Experiment gives GeS (Pnma) a formation enthalpy of -69 kJ/mol (298 K). According to revPBE, rocksalt germanium monosulfide (remark: doubtful: it includes the strain energy of another functional's geometry) has a formation energy of -0.2 eV/atom.
At the SevenNet-l3i5 (machine-learned potential) level, Hf3ZrN2 in Amm2 (-1.5% biaxial strain in the (100) plane) shows an energy relative to the unstrained cell of 6.376 meV/atom and a mean in-plane stress, positive in tension of -4.358 GPa.
According to DFT-PBEsol, tetragonal Al2 O6 Pb1 Zr1 in I4̄2m has a volume of 10 Å³/atom.
In experiments on unstrained Se (trigonal, P3121), the hole mass is 1.4 m_e (density-of-states). At the DFT (LDA) level, Se in P3121 (-1% uniaxial strain along [11-20]) (remark: doubtful: the gap is so narrow that the bands may be inverted) shows a hole mass (harmonic mean over directions) of 0.136 m_e.